Calculated properties

## CuP₂ (111) surface in P2₁/c, #14
DFT-r2SCAN results
surface formation energy: 0.77 J/m2